- anatase TiO₂ (I41/amd) with a 3.12% Ta fraction on the Ti sublattice (9.1×10²⁰ cm⁻³), periodically repeated neutral dopants, lattice constants fixed at the undoped r2SCAN values, no SOC: TASK on r²SCAN geometries (remark: the same calculation in HSE06 missed its lab check) Fermi energy measured from the top of the valence band 3.379 eV, electron optical effective mass 0.911 m_0, unscreened Drude plasma energy 1.18 eV
- tetragonal-phase (P4mm) PbTiO₃(001) with RuO₂-terminated SrRuO₃(001) top and bottom contacts shorted together, film of 17 cation layers ending in PbO, SrRuO₃ (cubic perovskite) electrodes matched to the film's in-plane lattice, ideal abrupt monodomain model, Ca substituted for every terminal cation at the top interface, polarized away from the bottom interface: PBEsol on r²SCAN+rVV10 geometries (remark: the same calculation in HSE06 missed its lab check; sensitive to spin; a band edge is near the Fermi level in r2SCAN+rVV10, so carriers may spill into the film) Φn (P pointing away from the interface) 0.98 eV, EC − EF at the interface that the polarisation points towards -0.15 eV, hole Schottky barrier height with polarization pointing away from the interface 0.63 eV, Schottky barrier for holes ΦBp (P toward the contact) 1.76 eV
- SiH₃SiH₂SiH₂* → SiH₃SiH₂* + SiH₂* on Si/Ti-terminated Ti₅Si₃(0001): harmonic transition-state theory on r²SCAN+rVV10//rev-vdW-DF2 (remark: the same calculation in rev-vdW-DF2 missed its lab check on barriers; run without spin, with rev-vdW-DF2's change with spin added; the program warned about an electronic state; an adsorbate has partly split; only an estimate, as no saddle converged) lg(k_fwd/s⁻¹) at 200 °C 4.7, lg(k_fwd/s⁻¹) at 300 °C 6.1, lg(k_fwd/s⁻¹) at 400 °C 7.2
- bare Ru(0001) surface, band of the rock of CH2 bonded to O and Ru (mixed with the twist of CH2 bonded to O and Ru; one mode per cell) at the reacting site after the step OMe* → H2C=O* + H* (earlier: OMe is adsorbed alone), cell area 1.0 nm²: r²SCAN+rVV10 (remark: not checked against measurements; the product may have lower forms) IIR per cell (E ⊥ surface) 0.0 km/mol
- oxygen vacancy near the Al₂SiO₅/GaN(0001) interface, 3.3 Å into the amorphous Al2SiO5 from interface 1, the Ga face, (0001), of GaN against Al2SiO5, at a site bonded to 2 Al + 1 Si, Fermi level at the VBM of GaN, against O2 molecules: HSE06 hybrid DFT (remark: one site in one model; includes a wider rearrangement of the stack; not converged with the cell's size; a lower structure may be missing; not checked against measurements) ΔHf (q = +2) 0.04 eV
- decomposition of (CH₃)₃CNH₂* to (CH₃)₃CNH* + H* on the (110) surface of molybdenum precovered with ethylbenzene at 1.7 molecules per square nanometer, 1.75 nm² cell, PhEt: ethylbenzene: harmonic transition-state theory on r²SCAN+rVV10//rev-vdW-DF2 (remark: the same calculation in rev-vdW-DF2 missed its lab check on clean surfaces' barriers; the barrier may be too high, as the path starts above the reactants' lowest state; the layer rearranges into a higher form than its reference, and a lower one may exist; the search may have missed a lower arrangement of the layer; may be too fast, as any rise to the separated fragments isn't counted) lg(k_fwd/s⁻¹) at 200 °C 5.0, lg(k_fwd/s⁻¹) at 300 °C 6.4, lg(k_fwd/s⁻¹) at 400 °C 7.4
- amorphous InGaZnO₄ cooled from the melt at 270 K/ps, O atom (neighbours Ga at 1.78 Å (which has 4 O), Zn at 1.89 Å (4 O), Zn at 1.96 Å (6 O); 3.32 Å from the defect) at an O vacancy (charge +2; the missing O was bonded to 1 Ga and 2 Zn; nearest metals Ga at 2.0 Å, Ga at 3.0 Å, Zn at 3.0 Å, Zn at 3.0 Å and Ga at 3.1 Å), broadened by 1 eV, energy scale aligned to the experimental peak of ZnO: r²SCAN with a full core hole (remark: not checked against measurements; a learned potential made the glass; includes a lasting rearrangement of the glass) absolute height of the 1st of 3 peaks in the oxygen K-edge absorption spectrum 0.80 Mb, O K-edge XAS intensity at the top of peak 2 of 3 (as a cross section) 1.11 Mb, O K-edge NEXAFS cross section at the 3rd of 3 maxima 0.37 Mb
- HfO₂ on SiO₂/Si(001), O vacancy (charge 0; 0.1 Å into the amorphous SiO2 from the SiO2/HfO2 interface nearest the channel's upper face; nearest its centre are Si at 1.2 Å, Hf at 1.9 Å and O at 2.3 Å) in a stack: PBEsol on HSE06 geometries (remark: atoms' shifts narrowly missed their lab check; one small model of the interface) initial-state Si 2p BE with the defect minus that without it, for one atom 1.2 Å from the defect center -0.33 eV, initial-state Hf 4f BE with the defect minus that without it, for one atom 1.9 Å from the defect center 0.13 eV, initial-state O 1s BE with the defect minus that without it, for one atom 2.3 Å from the defect center 0.00 eV, initial-state ΔBE(O 1s) due to the defect (single atom, lower ΔBE of 2 site types 2.4 Å from defect center) -0.18 eV, defect-induced O 1s core-level binding energy shift (initial-state approximation, single atom at 2.4 Å from the defect centre, higher-valued of 2 groups there) 0.12 eV, initial-state O 1s BE with the defect minus that without it, for one atom 2.5 Å from the defect center -0.14 eV
- RuCl2(CO)3 adsorbed on Ru/Si-terminated CsCl-type RuSi(110) precovered with 3.1 N(CH3)2 per nm², surface cell area 0.97 nm²: r²SCAN+rVV10//rev-vdW-DF2 (remark: the same calculation in rev-vdW-DF2 missed its lab check on clean surfaces; the surface itself rearranges) adsorption energy (negative values indicate binding) -3.48 eV, change in adsorption energy relative to the clean surface (positive = weaker binding) -0.11 eV
- gaseous CeC16H36O4 in the saturated vapor over solid Ce2(OtBu)8, crystalline molecular solid, P21/c symmetry, primitive-cell Z = 2: r²SCAN+rVV10//rev-vdW-DF2 (remark: the same calculation in rev-vdW-DF2 missed its lab check on differences between like compounds; melting and decomposition are ignored; a very soft mode may overstate the entropy and pressure) vapour-phase mole fraction at the temperature where the vapour pressure reaches 1 Torr 1
- AsH₃* on bixbyite Y₂O₃(111) fluorinated with 3.1 bridging F per nm², molecularly adsorbed at 0.52 per nm²: RPBE-D3//r²SCAN+rVV10 (remark: not checked against measurements) E_ads (negative for stable adsorption) -0.50 eV
- isolated Ir adatom at the B-type step (triangular microfacet) on Pt(111): DFT (PBEsol) (remark: the same calculation in r2SCAN+rVV10 missed its lab check on barriers; functionals disagree on its spin) hopping activation energy on the upper side of the step, on the terrace 0.276 eV, Ea for hopping along the step foot 0.843 eV, energy barrier for an adatom at the upper step edge to hop down to the lower terrace 0.860 eV, Ehrlich–Schwoebel barrier for hopping (step-descent saddle energy minus terrace saddle energy) 0.212 eV, descent saddle-point energy for the exchange mechanism, relative to the upper-edge adsorption site 0.459 eV, ES barrier for descent by exchange, E_saddle(step) − E_saddle(terrace) -0.189 eV
- one Bi atom on free-standing pristine monolayer 1T-ZrS2: rev-vdW-DF2 on r²SCAN+rVV10 geometries (remark: the same calculation in r2SCAN+rVV10 missed its lab check; may not be converged) −ΔE_ads at the most stable site, relative to the free atom 0.76 eV
- pristine Pd(111), ordered monolayer of the amine C8H19N (R-NH2 → RNH2*, R = octyl), Γ = 5.09 molecules nm⁻², 1/cell: rev-vdW-DF2 (remark: not checked against measurements; r2SCAN+rVV10's magnetism here may be an artefact) SAM formation energy per molecule vs the unfunctionalized surface and gas-phase precursor (negative if exothermic) -1.39 eV, monolayer formation energy per unit area from the uncoated surface and the gas (negative if favourable) -7.1 eV/nm², work function of the surface without the monolayer 5.57 eV
- the reaction Ir(CH2CHCH2)(CO)3* → Ir(CH2CHCH)(CO)3* + H* on Ir(211) precovered with 7.7 O per nm², 1.82 nm² cell: harmonic transition-state theory on r²SCAN+rVV10//rev-vdW-DF2 (remark: the same calculation in rev-vdW-DF2 missed its lab check on clean surfaces' barriers; an adsorbed state may be short-lived; it may split as it lands; a lower path, on which other bonds change too, may exist; the path may rise further; only an estimate, as no saddle converged; may be too fast, as any rise to the separated fragments isn't counted) lg(k_fwd/s⁻¹) at 200 °C 5.4, lg(k_fwd/s⁻¹) at 300 °C 6.6, lg(k_fwd/s⁻¹) at 400 °C 7.5
- MoSSe/MoSSe bilayer whose lower layer has its Se side up and upper layer its Se side down (S-Mo-Se then Se-Mo-S from the bottom), sliding from AbA BcB to AbA CaC, out-of-plane pressure of 8 GPa, stacking labeled bottom to top, anions in uppercase: rev-vdW-DF2 (remark: not checked against measurements; sensitive to the choice of valence shells) sliding activation barrier Ea 62.67 meV per unit cell, activation energy per unit area for layer sliding 6.946 meV Å⁻², max. interlayer shear stress 1865 MPa
- Cl-terminated Si(111) with one Cl per top-layer Si atom, etch step (*Si)2SiCl2 + F(g) → (*Si)SiCl2F + *Si• (F• breaking the Si-Si back bond; once the site has reacted with 1 Cl2), 1.15 nm² surface cell: RPBE//r²SCAN+rVV10 (remark: not checked against measurements; an adsorbed atom starts beneath the surface; includes the strain of a crowded layer) energy change of reaction from isolated reactants to product, best site found -4.75 eV
- [Ga(OH)₃-OSi(OH)₃]⁻ + HF₂⁻ reaction (Ga–O bond cleavage, aqueous, cluster model of Ga silicate), 3 additional explicit water molecules, 1 M etchant, pathway in which the metal first binds the incoming group: ωB97M-V/SMD//B3LYP-D4 (remark: this method missed its lab check; continuum solvation is poor at so high a charge; the metal has fewer neighbors than in many solids, so may react far more easily than its film; the metal may hold too few waters; ωB97M-V's barriers on metals are below measured ones; forms with a further bridge, which can be much lower, were left out) ΔE‡_elec(gas) contribution to ΔG‡ (25 °C) 53.7 kJ/mol, implicit-solvent correction to the activation free energy at 25 °C -4.9 kJ/mol, zero-point energy contribution to the Gibbs free energy of activation at 25 °C -8.4 kJ/mol, thermal enthalpy correction to ΔG‡ (excluding ZPE) at 25 °C 3.2 kJ/mol, −TΔS‡ at 25 °C -7.5 kJ/mol
- HCOOH on clean Si₀.₅Ge₀.₅(100)-p(2×2) with buckled dimers, molecularly adsorbed at 0.82 per nm²: r²SCAN+rVV10 (remark: one random arrangement of the alloy) shortest bond from adsorbate O to surface Si 1.83 Å, largest change in d(O–H) from the free to the adsorbed molecule 0.081 Å, largest change in d(C–O) from the free to the adsorbed molecule -0.067 Å, largest change in d(C–H) from the free to the adsorbed molecule -0.007 Å
- the aqueous cleavage of the Si-O bond of Si(OH)F2-OSiH3 (a cluster model of SiO2) by acid hydrolysis with H3O⁺, 2 further explicit waters, etchant at 1 mol/L, associative path: ωB97M-V/SMD//B3LYP-D4 (remark: this method missed its lab check; probably too high, as the hydronium must stay beside the bond) ΔE‡_elec(gas) contribution to ΔG‡ (25 °C) 33.2 kJ/mol, implicit-solvent correction to the activation free energy at 25 °C -16.4 kJ/mol, zero-point energy contribution to the Gibbs free energy of activation at 25 °C 4.4 kJ/mol, thermal enthalpy correction to ΔG‡ (excluding ZPE) at 25 °C -4.7 kJ/mol, −TΔS‡ at 25 °C 60.1 kJ/mol
- Al3Zr (I4/mmm), interstitial N next to a vacancy of Zr, D023 structure: RPBE (remark: not checked against measurements) formation energy above that of the most favorable N site, at the Al-rich extreme where the formation energy of a native defect falls to zero 0.00 eV, formation energy above that of the most favorable N site, at the Zr-rich extreme where the formation energy of a native defect falls to zero 1.72 eV, E_f − E_f,min for N sites at mid-range chemical potentials 0.50 eV
- hexagonal La₂O₃(0001), originally bare, with an adsorbed HCl density of 7.5 nm⁻², removal of one surface atom as LaCl3(g), 1.20 nm² surface cell: r²SCAN+rVV10 (remark: not checked against measurements; a rebuilt layer, which a real surface needn't reach; an upper bound) lowest removal energy found among the sites, with any ligands supplied by the surface 7.10 eV
- zinc-blende ZnSe (F-43m), Mn on Zn's site: HSE06 hybrid DFT (remark: this method missed its lab check) only thermodynamically stable charge state 0.00 e
- CrF₃(01-12) at its fivefold site, reaction Cr(hfac)* + F* + Hhfac(g) → Cr(hfac)2* + HF(g) at a top Cr atom (originally bonded to 5 F), 1.27 nm² surface cell: ωB97M-V//r²SCAN+rVV10 (remark: not checked against measurements; a state may be metastable) reaction energy of the ligand's uptake 0.21 eV
- the reaction SiHCl3* → SiCl3* + H* on Si-terminated CoSi2(111) precovered with 2.7 Me-amd per nm², 1.49 nm² cell, Me-amd: N,N'-dimethylacetamidinate: RPBE//rev-vdW-DF2 (remark: the layer has a lower arrangement that the search missed; the barrier may be too low, as DFT didn't follow the whole path) transition-state level on the energy profile, with the gas-phase reactant as zero 1.43 eV
- amorphous Ga-Zn oxide (Ga:Zn = 5:1), O atom (bonded to 3 Ga and 1 Zn; 3.28 Å from the defect) at interstitial H (charge -1; as H on metal; nearest metals Ga at 1.6 Å, Zn at 2.0 Å, Ga at 3.1 Å, Zn at 3.1 Å and Zn at 3.2 Å): LAK on r²SCAN geometries (remark: such values missed their lab check; a learned potential made the glass; usually not the lowest form at this charge; includes a lasting rearrangement of the glass; the sign means little, as η is near 1) nuclear quadrupole coupling constant C_Q of ¹⁷O 2.79 MHz
- a 5-atom Pd cluster on bare cubic TaN(100), distorted, unreacted with the surface: RPBE (remark: the same calculation in r2SCAN+rVV10 missed its lab check; rests on an intact structure that is metastable against reacting with the surface; a soft, vacancy-free slab, unlike the real crystal) energy of the heaped or upright form relative to the flat-lying form 0.92 eV
- bilayer of one H-WTe₂ layer on one polar CuInP₂S₆ layer, √3×√3 on 1×1 cells, rotated by 30°, the polar layer strained to fit, the polar layer's dipole towards H-WTe2, which lies on its side with the Cu: r²SCAN+rVV10 (remark: not checked against measurements) valence band offset (H-WTe2's edge minus the polar layer's) 1.115 eV, valence band edge of H-WTe2 relative to the vacuum below the polar layer -5.507 eV, conduction band offset (H-WTe2's edge minus the polar layer's) 0.119 eV, conduction band edge of H-WTe2 relative to the vacuum below the polar layer -4.330 eV
- an O vacancy with added F near the interface of amorphous HfO2 on amorphous SiO2, 2.7 Å into the amorphous HfO2 from interface 1: r2SCAN meta-GGA (remark: one site in one model; a metastable level in HSE06; the glass itself may hold the carrier; includes a wider rearrangement of the stack; the same calculation in HSE06 missed its lab check) trap energy ET − EV for the 0/-1 transition, with respect to the a-HfO₂ valence band 3.93 eV
- a parallel bilayer of boron phosphide sliding from Ab Bc to Ab Ca stacking, sites lettered from the bottom, anions in capitals: DFT-LDA (remark: not checked against measurements; the LDA lacks long-range dispersion) interlayer BE 10.90 meV Å⁻²
- hexagonal Ti₂AlN (P6₃/mmc), tin on the aluminum site: optB86b-vdW on r²SCAN geometries (remark: not checked against measurements) Sn impurity formation energy, referenced to bulk Sn and bulk Al 0.04 eV
- non-crystalline In-Ga oxide of metal composition In:Ga = 2:1, O atom (bonded to 3 In and 1 Ga at 2.00 to 2.21 Å), quenched, defect-free, sample ID 7: r2SCAN meta-GGA (remark: such values missed their lab check; a learned potential made the glass) nuclear quadrupole coupling constant C_Q of ¹⁷O -2.72 MHz, quadrupole asymmetry parameter η 0.35